Computed values

Compound	System	Theory	Remark	Binding energy Eb of the indium 3d5/2 level with respect to the vacuum level of the surface without adsorbates (calibrated to one measured line) [eV]
hydroxylated wurtzite ZnO(0001) surface with 5.6 OH per nm² in bridge sites	In atom (in CH3In; bonded to C, and to 3 O of the surface) of the adsorbed product of the step O-H* + O-InMe2* → (O)2InMe* + CH4 (earlier: InMe3 binds at O-H and loses Me as CH4), coverage 0.92 per nm²	HSE06 ΔSCF on r²SCAN+rVV10 geometries	its lab check passed, but had no case like this; the slab has an unscreened polarization field; the slab's own field lowers the top's lines by roughly 0.2 eV against the substrate's; its calibration, in a metal, may not carry over; the product may have lower forms	447.68